Calculated properties

With rev-vdW-DF2//r2SCAN+rVV10, we obtain for the removal of one surface atom as CuCl(g) on Cl-adsorbed Cu(100) (θ = 1.0 Cl/nm², initially adsorbate-free surface) (simulation cell with a 1.01 nm² cross-section parallel to the surface) (remark: not checked against measurements; an upper bound) a removal energy (at the easiest site found, with any ligands taken from the surface) of 3.83 eV. Calculations on dissociative electron capture by gaseous FeS$_{2}$ to give FeS⁻ and atomic sulfur with B2GP-PLYP-D3(BJ)//ωB97X-D3(BJ) (remark: not checked against measurements; a ground state's spin is unsure) yield a thermochemical threshold energy at 0 K of 0.96 eV. Calculations on the formation of [Zn(NH$_{3}$)(H$_{2}$O)$_{5}$]²⁺ from [Zn(H$_{2}$O)$_{6}$]²⁺ and NH$_{3}$ in aqueous solution with release of H$_{2}$O with ωB97M-V/SMD//B3LYP-D4 with 12 explicit outer waters (remark: this method missed its lab check; the method's mean absolute error on like measurements is 1.8 log units) yield a log10 of the binding constant at 25 °C of 5.2 and a standard Gibbs energy of reaction at 25 °C of -29.9 kJ/mol. With HSE06, we obtain for Sn_In with added H near the a-Al$_{2}$O$_{3}$/a-In$_{3}$GaZn$_{2}$O$_{8}$ interface (2.4 angstroms inside the In$_{3}$GaZn$_{2}$O$_{8}$ (amorphous) from interface 1) (remark: one site in one model; not checked against measurements) a binding energy (positive if bound) relative to interstitial H 5.3 Å into the amorphous In3GaZn2O8 (Fermi level at the VBM of amorphous In3GaZn2O8) of -0.55 eV, a binding energy (positive if bound) relative to interstitial H 5.3 Å into the amorphous In3GaZn2O8 (Fermi level at mid-gap of amorphous In3GaZn2O8) of -0.55 eV and a binding energy (positive if bound) relative to interstitial H 5.3 Å into the amorphous In3GaZn2O8 (Fermi level at the CBM of amorphous In3GaZn2O8) of -0.55 eV. With HSE06-D3(BJ)//r2SCAN+rVV10, we obtain for the reaction YCl* + F* + HCl(g) → YCl2* + HF(g) at a top Y atom (originally bonded to 3 O and 3 F) on Y$_{2}$O$_{3}$(111) (bixbyite, Ia-3, fluorinated surface, 3.1 F/nm²) (simulation cell with a 1.94 nm² cross-section parallel to the surface) (remark: not checked against measurements; a state may be metastable) a reaction energy of the ligand's uptake of -0.11 eV. Calculations on the reaction Ru(cymene)(chd) → C16H21Ru* + H* (by C-H scission; Ru(cymene)(chd) = (1,3-cyclohexadiene)(p-cymene)ruthenium) at a full inhibitor layer of acetylacetone (enol) (bound by Hacac → C5H7O2* + ½ H2; 2.5 per nm²) on bare Ru(0001) (1.57 nm² cell) with r2SCAN+rVV10 (remark: the inhibitors move aside, over an unknown barrier) yield a Bader charge of the reacting Ru atom at the transition state of 0.10 e, a Bader charge of the reacting C atom at the transition state of -0.24 e and a Bader charge of the reacting H atom at the transition state of -0.03 e. With r²SCAN, we obtain for an oxygen vacancy defect in IGZO (InGaZnO$_{4}$) (space group No. 10) (ordered cation arrangement, at the O site with 3 In and 1 Zn nearest neighbours, mean distance 2.12 Å, net magnetization 0 μB in charge state +2 and 1 μB in charge state +1, metastable structure in charge state +2) (remark: one charge is never the lowest (negative U); from an extrapolated curve; such barriers missed their lab check, and real ones can be far lower) a classical capture barrier from the configuration-coordinate curves (electron capture at charge +2) of 0.13 eV, a Marcus capture barrier (electron capture at charge +2) of 0.12 eV and a Marcus capture barrier (hole capture at charge +1) of 0.18 eV. Calculations on the band of the Si-H stretch of SiH bonded to Ge and two Si (one mode per cell) at the reacting site before the step H* + H* → H2(g) (at two bonded surface atoms (Ge-H and Ge-H)) on H-covered Si(110) (1.3 nm² cell) with PBEsol (remark: not checked against measurements; rough, from few k-points) yield an infrared intensity (per cell, summed over both in-plane directions) of 64 km/mol. Calculations on the reaction Zr-O + H2O → Zr-OH + H-O of one molecule with one Zr-O bond in amorphous phase of ZrSiO$_{4}$ (at one 2.09 Å bond picked for a low transition state, with the attacked Zr bonded to 5 O, and the leaving O to 3 Zr at angles of 98° and 149° to the bond, before the molecule comes) with r2SCAN+rVV10 (remark: a learned potential made the glass) yield a Bader charge of the attacked Zr of 2.64 e and a Bader charge of the leaving O of -1.30 e. With HSE06//r2SCAN+rVV10, we obtain for the removal of one surface atom as GeBr(g) on initially unpassivated, dimerized germanium (100) in the buckled p(2×2) structure, after adsorbing 3.1 bromine atoms per nm² (simulation cell with a 1.28 nm² cross-section parallel to the surface) (remark: not checked against measurements; an upper bound) a removal energy (at the easiest site found, with any ligands taken from the surface) of 4.28 eV. With ωB97X-D3(BJ), we obtain for the transition state of the gas-phase ligand exchange Pt(MeCp)(CH3)3 + AlH(CH3)2 → PtH(MeCp)(CH3)2 + Al(CH3)3 (step 1 of 2 along the singlet reaction coordinate) a Al-C distance (bond that the reaction forms) of 2.44 Å and a Al-C Mayer bond order (bond that the reaction forms) of 0.28. With HSE06 ΔSCF, we obtain for an O atom (bonded to 1 H at 0.98 Å and 3 Hf at 2.13 to 2.55 Å; bonded to the added H; 3.1 Å into the monoclinic HfO2 from the interface) at an O vacancy with added 2 H (charge +4; 1.6 Å into the monoclinic HfO2 from the interface) in a stack of monoclinic HfO2(001) on amorphous SiO2 (remark: atoms' shifts narrowly missed their lab check; one small model of the interface; the passivant doesn't stay bonded at the defect) a core-level O 1s binding-energy shift (relative to the mean line inside the monoclinic HfO2 without the defect) of 3.58 eV. Calculations on the reaction MoO2Cl2 → MoO2Cl* + Cl* at a full inhibitor layer of isopropanol (bound by iPrOH → C3H7O* + ½ H2; 3.9 per nm²), less one molecule per cell, on clean Mo(110) (1.54 nm² slab cell, gas phase at 10 Pa) with transition-state theory on r2SCAN+rVV10 (remark: not checked against measurements; an upper limit; with estimated vibrations) yield a log10 of the reaction probability per collision (400 °C) of 0.0. With LAK on r2SCAN geometries, we obtain for an O atom (bonded to 2 Ga and 1 Zn; to 1 Ga and 2 Zn without the defect; 1.95 Å from the defect) at an O vacancy holding two H (charge +2; as one H on metal and a hydroxyl; the missing O was bonded to 2 Ga and 1 Zn; nearest metals Ga at 1.7 Å, Ga at 2.1 Å, Zn at 2.2 Å, Zn at 3.3 Å and Zn at 3.5 Å) in amorphous Ga-Zn-O with Ga:Zn = 1:1 (remark: such values missed their lab check; a learned potential made the glass) a quadrupole coupling C_Q of ¹⁷O of 4.02 MHz. Calculations on the loss of one H atom from adsorbed C$_{2}$H$_{6}$ to the Hf/N-terminated HfN(100) surface, leaving C$_{2}$H$_{5}$* and H* with RPBE//rev-vdW-DF2 (remark: the program warned about an electronic state; the reactant is unbound in this method, so this means little) yield an activation barrier from the adsorbed reactant of 1.52 eV. With PBEsol on rescaled r2SCAN geometries, we obtain for a freestanding (112) thin film (t = 0.68 nm) of niobium arsenide (NbAs) (space group No. 109) (6-atomic-layer slab, asymmetrically terminated, topmost layer Nb) (remark: functionals differ widely on its moments) a largest atomic magnetic moment of 0.41 μB, a lowest atomic magnetic moment (negative if opposed to the largest) of 0.00 μB and a net sum of the atomic magnetic moments (per 12-atom cell) of 1.40 μB. Calculations on the reaction Si-CH3 + H2 → Si-H + CH4 of one molecule with one Si-CH3 bond in OSG network (SiCOH) of composition Si$_{22}$C$_{22}$O$_{33}$H$_{66}$ with as many CH3 groups as silicon atoms (saddle-point configuration for a single 1.86 Å bond chosen for a low saddle-point energy, nearest neighbours 2 O and 2 C for the attacked Si, 3 H and 1 Si for the leaving C, angles to the bond at the latter 110°, 111° and 112°) with r2SCAN+rVV10 (remark: the glass is a bond-switching model; other bonds change too) yield a Bader charge of the attacked Si of 3.06 e, a Bader charge of the leaving C of -0.50 e, a Bader charge of the molecule's attacking H of -0.52 e and a Bader charge of the transferred H of 0.10 e. Calculations on CHCHCH on the Al/Ir-terminated (110) surface of IrAl with r2SCAN+rVV10//rev-vdW-DF2 (remark: the same calculation in rev-vdW-DF2 missed its lab check) yield a formation energy (against CH4(g) and H2(g)) of 3.29 eV. With HISS, we obtain for O-vacancy defect in a-In-Ga-Zn-O of metal composition In:Ga:Zn = 2:1:1 (atomic) (171-atom supercell, sample 7, E$_{F}$ at the CBM, referenced to ½O$_{2}$) (remark: a learned potential made the glass; not checked against measurements; the highest saddle's energy is only estimated; corrected for the glass's own relaxation) a lowest formation energy plus long-range migration barrier (charge +2) of 3.84 eV. With rev-vdW-DF2, we obtain for Cp adsorbed on Si-terminated ZrSi2(021) (axes c < a < b) a net Bader charge on the adsorbate of -0.63 e, a work function change on adsorption (one adsorbate per 0.92 nm²) of -0.52 eV and a highest harmonic wavenumber of the adsorbate of 3134 cm-1. Calculations on polar orthorhombic (Pca21) HfO2 with Sm on 6.25% of the cation sites and compensating vacancies on 1.56% of the O sites (stress-free, one quasi-random Hf30Sm2O63 cell, single domain, axis 1 the long one and 3 along the polarization as counted from fluorite) with HSE06 (remark: not checked against measurements) yield a piezoelectric constant e33 of -1.32 C/m², a piezoelectric constant e31 of -1.76 C/m², a piezoelectric constant e32 of -1.42 C/m², a piezoelectric constant e15 of -0.31 C/m² and a piezoelectric constant e24 of 0.50 C/m². With ωB97M-V//ωB97X-D3(BJ), we obtain for the gas-phase dissociation GaCl(NEt2) → Ga(NEt2) + Cl (remark: not checked against measurements) a bond dissociation energy at 0 K of 2.44 eV. Calculations on an isolated slab with 5 metal-atom layers built from bulk ferroelectric Pca21 Hf$_{0.5}$Zr$_{0.5}$O$_{2}$ in the (111) orientation (polar axis: c, ordering: alternate Hf/Zr planes, surface substitution: O → 2 F, count on each face: 1 per 45 Å² cell) with one-shot HSE06 on r2SCAN+rVV10 orbitals and geometries (remark: not checked against measurements; includes the effect of the field from its faces' net charge) yield an excess energy per surface area (mean of both faces, relative to the crystal and free HF and H2O at 0 K) of 0.496 J/m², an energy relative to the bulk monoclinic (P21/c) phase and free HF and H2O at 0 K of 206.8 meV per cation and an energy change from the bare film (per O replaced by 2 F, taking up HF and giving off H2O, negative if favorable) of -2.263 eV. With PBEsol, we obtain for wurtzite Al$_{0.75}$Sc$_{0.25}$N with substitutional Hf (8.33% of cations) and substitutional C (8.33% of anions) (σ = 0, Al$_{32}$Sc$_{12}$Hf$_{4}$C$_{4}$N$_{44}$ SQS (one configuration), homogeneous P reversal, wurtzite → h-BN-like → inverted wurtzite) (remark: not checked against measurements) a switching barrier of 64.4 meV per formula unit, an energy of the reversed state relative to the start, with the dopants left in place of 17.3 meV per formula unit and a spontaneous polarization (half the charge switched along c) of 99.6 μC/cm². With vdW-DF2, we obtain for AsH$_{3}$ on the bare platinum (111) surface (non-dissociative adsorption, θ = 0.94 nm⁻²) (remark: the same calculation in r2SCAN+rVV10 missed its lab check; at best metastable, as a reacted form is lower in r2SCAN+rVV10) an adsorption energy (negative if bound) of -0.88 eV. Calculations on the gas-phase reaction Ru(acac)3 → Ru(acac)2 + acac (acac: acetylacetonato) with PBE0-D3(BJ) yield a shortest Ru-O distance to the leaving ligand in the reactant of 1.992 Å, a longest Ru-O distance to the leaving ligand in the reactant of 2.015 Å, a total Wiberg-Mayer bond order to the leaving ligand of 0.89, a Bader charge on the leaving ligand in the reactant of -0.57 e and an electronic dissociation energy to unrelaxed fragments of 491 kJ/mol. Calculations on reacted trisilylamine (split into H8NSi3 (on Co) and H (on Co)) on clean Co(0001) (surface coverage 1.19 nm⁻²) with r2SCAN on r2SCAN+rVV10 geometries (remark: other products may be lower) yield a work function with the adsorbate of 4.45 eV. Calculations on the band of the O-H stretch of hydrogen-bonded OH bonded to Si (one mode per cell) at the reacting site after the step O-HfCl3* + H2O → O-HfCl2(OH)* + HCl (earlier: HfCl4 binds at O-H and loses Cl as HCl) on α-cristobalite SiO2(101) with 4.9 single silanols per nm² (1.6 nm² cell) with PBEsol (remark: such values missed their lab check in r2SCAN+rVV10; the product may have lower forms) yield a harmonic wavenumber of 3144 cm-1. Calculations on *SiClN(CH$_{3}$)$_{2}$ → *SiN(CH$_{3}$)$_{2}$ + *Cl on TaSi$_{2}$(10$\bar{1}$2) (Si-terminated) with r2SCAN+rVV10//rev-vdW-DF2 (remark: the same calculation in rev-vdW-DF2 missed its lab check) yield an activation barrier from the adsorbed reactant of 0.84 eV. With r2SCAN-D4//ωB97X-D3(BJ), we obtain for the gas-phase dissociative ionization e⁻ + InMe3(PMe3) → InMe2(PMe3) + CH3⁺ + 2 e⁻ (remark: not checked against measurements) a thermochemical threshold energy at 0 K of 12.65 eV. Calculations on a complex of substitutional silicon on the aluminum site and a nitrogen vacancy defect in aluminum nitride (AlN) (charge 0, atom: N with 1 Si at 1.85 Å and 3 Al at 1.91 to 1.93 Å, 1.8 Å from the defect) with HSE06 ΔSCF on r2SCAN geometries (remark: such values missed their lab check) yield a core-level N 1s binding-energy shift (relative to the perfect crystal) of 0.27 eV. Calculations on 1,2,4-triazole adsorbed on clean W(110) (cell footprint 1.13 nm²) with transition-state theory on rev-vdW-DF2//r2SCAN+rVV10 (remark: this method missed its lab check on desorption) yield a Arrhenius activation energy of molecular desorption (250 °C) of 2.17 eV, a log10 of the rate constant of molecular desorption in s⁻¹ (150 °C) of -7.2, a log10 of the rate constant of molecular desorption in s⁻¹ (250 °C) of -2.2, a log10 of the rate constant of molecular desorption in s⁻¹ (350 °C) of 1.2 and a log10 of the rate constant of molecular desorption in s⁻¹ (450 °C) of 3.5.